First-principles data

| Formula | Space group | Case | Functional | Remark | Result |
|---|---|---|---|---|---|
| bare anatase TiO2(101) | - | reaction Ti(CH3COO)2* + CH3COOH(g) → Ti(CH3COO)3* + H* (on O) at a top Ti atom (originally bonded to 5 O), 1.55 nm² cell | RPBE//r2SCAN+rVV10 | not checked against measurements; a state may be metastable | reaction energy of the ligand's uptake 0.25 eV |
| diamond(111), with one H on each top C atom, after adsorbing 2.3 H per nm² | - | 0.88 nm² surface cell | HSE06//r2SCAN+rVV10 | a rebuilt layer, which a real surface needn't reach; r2SCAN+rVV10 missed its lab check on level shifts | shift of the vacuum level from the unmodified surface (against the potential deep in the slab) -0.10 eV |
| zinc-blende InP | F-43m | S on P's site next to interstitial H, in its lowest form at each charge | r2SCAN meta-GGA | the pair may not be bound | transition level above valence band (+2/0) 0.57 eV; pressure coefficient of the transition level's height above the valence band (+2/0) -39 meV/GPa; pressure coefficient of the transition level's depth below the conduction band (+2/0) 125 meV/GPa |
| wet-etch step in which HF and H3O⁺ in water jointly break the Si-Ge bond of the SiGe cluster model SiH(OH)2-GeH3 | - | 3 more waters included explicitly, 1 mol dm⁻³ etchant with its components already associated, proceeds associatively | ωB97M-V/SMD//B3LYP-D4 | this method missed its lab check; ωB97M-V's barriers for Ge and SiGe are far above those from measured etch rates | gas-phase electronic part of the Gibbs energy barrier at 25 °C 104.9 kJ/mol; continuum solvation part of the Gibbs energy barrier at 25 °C -96.9 kJ/mol; zero-point part of the Gibbs energy barrier at 25 °C 13.7 kJ/mol; thermal enthalpy part of the Gibbs energy barrier at 25 °C -0.1 kJ/mol; entropic (-TΔS) part of the Gibbs energy barrier at 25 °C 52.2 kJ/mol |
| hydroxylated α-Al2O3(0001), with 15.3 bridging OH per nm² | - | C atom (in a molecule with no bond to the surface; bonded to 3 H and C) of intact adsorbed Pt(MeCp)Me3, coverage 0.73 per nm² | PBEsol ΔSCF on r2SCAN+rVV10 geometries | its lab check passed, but had no case like this | core-level C 1s binding energy (from the vacuum level of the adsorbate-free surface, calibrated to one measured line) 289.76 eV |
| transition state of the gas-phase ligand exchange Ta(N(CH3)2)5 + AlH(CH3)2 → TaH(N(CH3)2)4 + Al(N(CH3)2)(CH3)2 | - | step 2 of 2 along the singlet reaction coordinate | ωB97X-D3(BJ) | - | Al-N distance (bond that the reaction forms) 1.92 Å; Al-N Mayer bond order (bond that the reaction forms) 0.66 |
| reaction Ti(N(CH3)2)2Cl2* → Ti(N(CH3)2)2Cl* + Cl* on Si-terminated C54-TiSi2(111) precovered with 8.8 Cl per nm² | - | surface cell area 1.36 nm² | rev-vdW-DF2 | this method missed its lab check on clean surfaces' barriers; the surface itself rearranges; the layer rearranges into a lower form than its reference; the barrier may be too high, as the path starts above the reactants' lowest state; the saddle has no imaginary mode on a rigid slab; counts from the reactant's rearranged layer; the top may be too high, as its layer is in a higher form than the reactant's; the search may have missed a lower arrangement of the layer; may include a further rebuilding of the surface | activation barrier from the adsorbed reactant 1.77 eV |
| low-cristobalite SiO2(101) (single-silanol coverage: 4.9 nm⁻²) | - | band of the Hf-O stretch of OH bonded to Hf (mixed with the bend of OH bonded to Hf; the 2nd highest in wavenumber of 3 such; one mode per cell) at the reacting site before the step Hf-O-H* + InMe3 → Hf-O-InMe2* + CH4 (earlier: HfCl4 binds at O-H and loses Cl as HCl, then H2O replaces the grafted group's Cl with OH, releasing HCl (three times)), cell area 1.6 nm² | DFT (PBEsol) | such values missed their lab check in r2SCAN+rVV10; less sure, as it couples to atoms that were held | harmonic wavenumber 617 cm-1 |
| amorphous In-Zn oxide (In:Zn = 1:1) | - | O atom (bonded to 4 Zn; 2.85 Å from the defect) at interstitial H (charge -1; as H on metal; nearest metals Zn at 1.6 Å, Zn at 1.7 Å, In at 3.3 Å, Zn at 3.5 Å and In at 3.6 Å) | HSE06 on r2SCAN geometries | such values missed their lab check; a learned potential made the glass; usually not the lowest form at this charge | quadrupole coupling C_Q of ¹⁷O 1.61 MHz |
| clean (0001) surface of hexagonal La2O3 | - | Cl atom (bonded to Hf) of intact adsorbed HfCl4, adsorbed at a surface density of 0.83 × 10¹⁴ per cm² | r2SCAN ΔSCF on r2SCAN+rVV10 geometries | not checked against measurements; a little less sure, as it converged slowly | core-level Cl 2p3/2 binding-energy shift (relative to Cl bonded to Hf in gaseous HfCl4) -2.81 eV; final-state (screening) part of the Cl 2p3/2 shift (relative to Cl bonded to Hf in gaseous HfCl4) -1.00 eV |
| pristine Ir(111) | - | band of the antisymmetric Pt-C stretch of CH3 bonded to Pt (2 modes per cell) at the reacting site after the step Pt(MeCp)Me3 → C9H15Pt* + H* (Pt(MeCp)Me3 dissociates at a C-H bond of the ring's methyl), cell area 1.0 nm² | DFT (PBEsol) | such values missed their lab check in r2SCAN+rVV10; the product may have lower forms | harmonic wavenumber (intensity-weighted mean) 551 cm-1 |
| the reaction HCOOH* → HCO* + OH* on Ru(0001) precovered with 2.9 tmm per nm² | - | 1.02 nm² cell, tmm: trimethylenemethane | harmonic transition-state theory on rev-vdW-DF2 | this method missed its lab check on clean surfaces' barriers; an adsorbed state may be short-lived | log10 of the backward rate constant in s⁻¹ (300 °C, per site at unit coverages) 8.2 |
| otherwise clean Ge(001)-(2×1) surface | - | reaction SnH2* → Sn* + H2(g) (elimination from an adsorbed fragment; the group's H leaves with one of its own H atoms) bridging the two atoms of one dimer (Ge and Ge), 2.56 nm² surface cell | transition-state theory on RPBE//r2SCAN+rVV10 | not checked against measurements; the surface rearranged as it relaxed | log10 of the rate constant of crossing the barrier in s⁻¹ (from the start of the path, 300 °C) 6.6; log10 of the rate constant of crossing the barrier in s⁻¹ (from the start of the path, 400 °C) 7.5; log10 of the rate constant of crossing the barrier in s⁻¹ (from the start of the path, 500 °C) 8.2 |
| bixbyite In2O3 | Ia-3 | Zn–vacancy complex (Zn_In–V_In), first In site 6-coordinate by O, mean 2.18 Å, second In site 6-coordinate by O, mean 2.19 Å, spin-only moments 3 μB (charge +1) and 2 μB (charge 0) | DD-r2SCAN | the same atoms are lower as another defect; the spin is unsure; such values missed their lab check | relaxation energy (charge +1, from the geometry of charge 0) 1.01 eV; Huang Rhys factor (charge +1, from the geometry of charge 0) 32; effective phonon energy (charge +1, along the +1/0 configuration coordinate) 27 meV; relaxation energy (charge 0, from the geometry of charge +1) 1.17 eV; Huang Rhys factor (charge 0, from the geometry of charge +1) 34; effective phonon energy (charge 0, along the +1/0 configuration coordinate) 31 meV |
| β-Ga2O3 | C2/m | Fe on Ga's site next to In on Ga's site, charge 0, spin 5/2, on the Ga site with 6 O at a mean 2.00 Å and the Ga site with 6 O at a mean 2.00 Å, about C1 symmetry, nucleus: Fe with 6 O at 1.94 to 2.12 Å, part of the defect and with the most spin | HSE06 hybrid DFT | transition-metal guests' couplings missed their lab check; the orbital term is left out, and may be large | principal ⁵⁷Fe hyperfine value (smallest in size) -20.8 MHz; principal ⁵⁷Fe hyperfine value (middle in size) -21.0 MHz; principal ⁵⁷Fe hyperfine value (largest in size) -21.1 MHz; core-polarization part of the isotropic ⁵⁷Fe hyperfine coupling -30.0 MHz |
| amorphous InGaO_x (In/Ga = 1/2) | - | H atom (neighbours Ga at 1.72 Å (which has 4 O), In at 2.11 Å (5 O); nearest O at 2.43 and 2.49 Å) at interstitial H (charge -1; as H on metal; nearest metals Ga at 1.7 Å, In at 2.1 Å, Ga at 2.5 Å, Ga at 3.1 Å and Ga at 3.4 Å) | LAK on r2SCAN geometries | such values missed their lab check, which had only other elements; a learned potential made the glass; usually not the lowest form at this charge | quadrupole coupling C_Q of ²H 0.036 MHz; field-gradient asymmetry η 0.76 |
| wurtzite AlN alloyed with Zn and Ge at 16.7% and 16.7% of the cation sites, respectively | - | zero stress, single Al32Zn8Ge8N48 SQS, homogeneous polarization switching via the nonpolar h-BN-like phase | r2SCAN meta-GGA | not checked against measurements | switching barrier 344.7 meV per formula unit; energy of the reversed state relative to the start, with the dopants left in place -3.0 meV per formula unit; spontaneous polarization (half the charge switched along c) 135.6 μC/cm² |
| amorphous InGaO_x (In/Ga = 3/1) | - | O atom (neighbours In at 2.02 Å (which has 4 O), In at 2.10 Å (5 O), In at 2.12 Å (6 O); 3.16 Å from the defect) at an O vacancy (charge +2; the missing O was bonded to 2 In and 1 Ga; nearest metals Ga at 2.1 Å, In at 2.5 Å, In at 2.7 Å, In at 3.1 Å and In at 3.2 Å), spectral broadening 1 eV, measured ZnO peak used as the energy calibration standard | r2SCAN with half a core hole | not checked against measurements; a learned potential made the glass | peak cross-section of the O K-edge absorption (1st of 4 peaks) 0.86 Mb; peak cross-section of the O K-edge absorption (2nd of 4 peaks) 0.92 Mb; peak cross-section of the O K-edge absorption (3rd of 4 peaks) 0.93 Mb; peak cross-section of the O K-edge absorption (4th of 4 peaks) 0.47 Mb |
| Te-substituted AlSb (F-43m, 1.56% Te occupancy on the Sb site, 2.7×10²⁰ cm⁻³) | - | without spin-orbit coupling, r2SCAN+rVV10 cell size and shape kept as before doping, periodically spaced neutral dopants | TASK on r2SCAN geometries | the same calculation in HSE06 missed its lab check | optical effective mass (undoped host with as many electrons in rigid bands) 0.380 m_e; unscreened plasma energy (undoped host with as many electrons in rigid bands) 0.985 eV |
| Sb2Te3 | - | recoiling Sb atom, tetradymite-type (R-3m), 6-fold Te coordination of the PKA, 140 atoms, 0 K, r2SCAN+rVV10 lattice constants, PKA direction [-0.38 -0.62 1 0.15] in four-index hexagonal notation, 31° from the nearest PKA→neighbour bond vector, passing 1.5 Å from the Te atom 2.6 Å along its path, one run with E_PKA = 7.57 eV | r2SCAN meta-GGA | not checked against measurements | potential energy over the perfect crystal's (at the trajectory's highest frame) 5.70 eV |
| Ta4N3 | I4/mmm | interstitial Be diffusion, ordered-vacancy NaCl-type structure | r2SCAN meta-GGA | - | Bader charge of Be (at the transition state) 0.75 e; magnetic moment of Be (at the transition state) 0 μB; relaxation volume (at the transition state) 10.5 Å³; shortest Be-Ta distance (at the transition state) 2.04 Å |
| the reaction HfHF* → HfF* + H* on Hf/N-terminated HfN(100) | - | - | RPBE//rev-vdW-DF2 | - | activation barrier from the adsorbed reactant 1.33 eV |
| (2×1)-reconstructed Si0.5Ge0.5(100) with each dimer atom capped by a single H | - | Cl atom (in Cl3Ti; bonded to Ti; one of 3 alike) of the adsorbed product of the step Si-H* + TiCl4 → Si-TiCl3* + HCl, adsorbed at a surface density of 0.82 × 10¹⁴ per cm² | r2SCAN ΔSCF on r2SCAN+rVV10 geometries | its lab check passed, but had no case like this; one random arrangement of the alloy; the product may have lower forms; less sure, as electrons probably drifted into a level that the hole pulls down | core-level Cl 2p3/2 binding energy (from the vacuum level of the adsorbate-free surface, calibrated to one measured line) 203.83 eV |
| CCCHCC adsorbate on the CoAl(110) slab with mixed Al–Co termination and a pre-existing I adlayer of 3.3 atoms/nm² | - | surface cell area 0.91 nm² | rev-vdW-DF2 | - | shortest bond from adsorbate C to surface Co 1.85 Å; shortest bond from adsorbate C to surface Al 1.97 Å; longest C-C bond length within the adsorbate 1.44 Å; C-H bond length within the adsorbate 1.10 Å |